Computed values

Crystal  Symmetry  System  Method  Remark  Result
titanium trialuminide  -  film with its surfaces parallel to the (100) planes, film thickness ~10 Å  GGA-PBE  -  electronic density of states near the Fermi level (within about 0.2 eV) 0.723 states/eV per atom
HfSn  -  film with its surfaces parallel to the (11-20) planes, film thickness ~8 Å  DFT-LDA  -  electronic density of states near the Fermi level (within about 0.2 eV) 0.515 states/eV per atom
HfTi2N3  I4/mmm  -  GGA-PBEsol  -  electronic density of states near the Fermi level (within about 0.2 eV) 0.362 states/eV per atom; G_VRH 187.1 GPa; Young's modulus (Voigt–Reuss–Hill average) 460.8 GPa; elastic modulus C11 545.8 GPa; elastic modulus C12 217.0 GPa; elastic modulus C13 114.0 GPa
TaMoSe4  Cm  nanosheet, layer number N = 1  DFT-LDA  -  electronic density of states near the Fermi level (within about 0.2 eV) 0.615 states/eV per atom
rock-salt ThN  Fm-3m  (001) surface, 12.8 Å film  r2SCAN+rVV10  -  electronic density of states near the Fermi level (within about 0.2 eV) 0.453 states/eV per atom
ordered FeS0.5Se0.5  P4mm  -  DFT-LDA  -  electronic density of states near the Fermi level (within about 0.2 eV) 0.633 states/eV per atom; average electron speed at the Fermi level 2.747 10⁵ m/s
blue gold (AuIn2)  -  (111) face, d_slab = 11.3 Å  GGA-PBE  -  electronic density of states near the Fermi level (within about 0.2 eV) 0.483 states/eV per atom
full-Heusler Ni2MnSn  -  -  RPBE  -  electronic density of states near the Fermi level (within about 0.2 eV) 0.611 states/eV per atom; average electron speed at the Fermi level 4.698 10⁵ m/s; spin polarization P close to the Fermi level -23.66 %; maximum local spin moment 3.772 μ_B
ordered W0.5Mo0.5Si2  Cmmm  (100) face, d_slab = 11.4 Å  optB88-vdW  -  electronic density of states near the Fermi level (within about 0.2 eV) 0.474 states/eV per atom
ScSbSeTe2  R3m  sheet, 3 layers  DFT-LDA  doubtful  electronic density of states near the Fermi level (within about 0.2 eV) 0.218 states/eV per atom
LaNiBN  P4/nmm  -  r2SCAN meta-GGA  -  electronic density of states near the Fermi level (within about 0.2 eV) 0.381 states/eV per atom
lanthanum hexaboride  Pm-3m  (110) face, d_slab = 8.8 Å  DFT-LDA  -  electronic density of states near the Fermi level (within about 0.2 eV) 0.313 states/eV per atom